Calculated properties

Compound & Method & Remark & La-Br bond length to the leaving ligand in the reactant [Å] & Total Wiberg-Mayer bond order to the dissociating ligand & Relaxed stretching force constant of the bond being broken [N/m] & Total Bader charge of the departing ligand in the reactant complex [e] & Unrelaxed electronic dissociation energy [kJ mol⁻¹] \\
\hline
the gas-phase reaction LaCl2Br → LaCl2 + Br & PBE0-D3(BJ) & - & 2.735 & 1.02 & 137 & -0.69 & 466 \\
the gas-phase reaction LaBr → La + Br & PBE0-D3(BJ) & a ground state's spin is unsure & 2.670 & 1.24 & 152 & -0.68 & 460 \\
gas-phase reaction LaBr3 → LaBr2 + Br & PBE0-D3(BJ) & - & 2.726 & 1.05 & 140 & -0.68 & 465 \\